Calculated properties

When anorpiment (As₂S₃) is calculated with r2SCAN+rVV10, the r2SCAN-BTE κ_l ∥ a at room temperature is 2.03 W/(m K), the component of the lattice thermal conductivity tensor along b at room temperature (DFT-r2SCAN, BTE) is 1.65 W/(m K), the c-axis lattice thermal conductivity at room temperature from the Boltzmann transport equation with r2SCAN is 0.79 W/(m K), the phonon mean free path at 50% cumulative lattice thermal conductivity at room temperature (BTE, r2SCAN) is 15.5 nm, the direction-averaged phonon thermal conductivity of the isotopically pure crystal at room temperature from the Boltzmann transport equation with r2SCAN is 1.46 W/(m K) and the four-phonon scattering rate of heat-carrying phonons normalized to their total rate at room temperature (Boltzmann equation, r2SCAN functional) is 12.0 %. In the lab, As2S3 (amorphous) shows a thermal conductivity of 0.16 W/(m K) (283 K). In the lab, As2S3 (amorphous, glass) shows a thermal conductivity of 0.17 W/(m K).

When Sc6CN2 in C2/m is calculated with r2SCAN, the ΔE_f is -1.15 eV atom⁻¹.

We ran r2SCAN+U on ZrCrO₄ in I4₁/amd and found that its calculated density is 5.82 g/cc and its energy above the convex hull of competing phases is 263 meV/atom.

We ran HSE06 on O3-NaScO2 in R-3m and found that its calculated direct gap E_g^dir is 6.58 eV, its calculated density is 3.55 g/cc and its energy above the convex hull of competing phases is -186 meV/atom.

When Zn₂GeO₄ in Imma is calculated with r2SCAN+U, the four-phonon scattering fraction for heat-carrying modes at room temperature from the Boltzmann transport equation with r2SCAN+U is 5.0 % and the fraction of bulk lattice thermal conductivity retained at a grain size of 50 nm (300 K, r2SCAN+U) is 44.6 %.

When the (31-1) surface of AgMnInTe3 in Cm is calculated with r2SCAN, the surface formation energy is 0.32 J/m^2.

We ran r2SCAN+rVV10 on the (0001) surface plane of Ir₂Rh₇ in P3̄1m and found that its surface formation energy is 2.68 J/m^2.

We ran r2SCAN on MnFeGa in P4/mmm and found that its magnetic moment is 1.13 μB per atom.

We ran r2SCAN+rVV10, for the best-conducting or the mean polarisation on Ho₃Ca₂Se₆ in C2/m and found that its photon energy for an interband contribution of 1 to the imaginary permittivity (light polarized along the best-conducting direction or polarization-averaged) is 3.09 eV and its first plasmon energy E_p (best-conducting or mean polarisation) is 1.23 eV.

We ran r2SCAN+rVV10 on the (100) surface plane of MgCaF₄ in Cmc2₁ and found that its surface formation energy is 0.88 J/m^2.

When nevskite (BiSe) is calculated with r2SCAN+rVV10, the ΔE_f is -0.36 eV atom⁻¹. As measured, it has a formation enthalpy of -44 kJ/mol (298.15 K, solution calorimetry).

We ran r2SCAN+rVV10 on Ga₂MgTe₄ in I4̄ (temperature: 300) and found that its r2SCAN Boltzmann-transport lattice thermal conductivity κ_l along the best-conducting direction at room temperature is 5.06 W/(m K), its direction-averaged phonon thermal conductivity of the isotopically pure crystal at room temperature from the Boltzmann transport equation with r2SCAN is 4.23 W/(m K), its four-phonon scattering rate of heat-carrying phonons normalized to their total rate at room temperature (Boltzmann equation, r2SCAN functional) is 8.0 %, its phonon mean free path at 50% cumulative lattice thermal conductivity at room temperature (BTE, r2SCAN) is 76.5 nm, its r2SCAN-BTE κ_l ∥ a at room temperature is 3.68 W/(m K) and its component of the lattice thermal conductivity tensor along b at room temperature (DFT-r2SCAN, BTE) is 3.68 W/(m K).

When ZrGeSi in Cmcm (spin-orbit: if heavy) is calculated with isotropic Eliashberg theory in r2SCAN, the T_c from the isotropic Eliashberg equations using r2SCAN with any SOC correction applied is 0.0 K.

We ran Meep, on r2SCAN on ScHf2N2 in Immm and found that its WGP extinction ratio at 365 nm is 21.0 dB and its wire-grid transmission for the passed polarisation at 365 nm is 64 %.

When the (010) surface of Ti2NbSn in Cmcm is calculated with r2SCAN, the electron work function is 4.45 eV.

We ran r2SCAN on Ni₈Fe in I4/mmm and found that its G is 108 GPa and its E-modulus is 279 GPa.

When Ag5Te3 in I4/mcm is calculated with r2SCAN+rVV10, the magnetic moment is 0.00 μB per atom.

We ran HSE06 on CdAg₂GeO₄ in Pmn2₁ and found that its calculated direct gap E_g^dir is 1.45 eV.

When AlZnCdSbTe₂ in Cm is calculated with r2SCAN, the ΔE_f is -0.45 eV atom⁻¹.

When Sc₅AsSe₄ in Immm is calculated with Meep, on r2SCAN, the WGP extinction ratio at 365 nm is 13.3 dB and the wire-grid transmission for the passed polarisation at 365 nm is 72 %.

When SnGa₃Ba₂ in P3m1 is calculated with r2SCAN, the calculated energy gap is 0.00 eV.

When triplite Mn₂PO₄F is calculated with r2SCAN+U, the G is 44 GPa and the E-modulus is 116 GPa.

When Co₃Fe₂Si in P3̄m1 is calculated with r2SCAN, the G is 122 GPa and the E-modulus is 308 GPa.

When NiGeSb in Pbca is calculated with r2SCAN+rVV10, the ΔE_f is -0.16 eV atom⁻¹.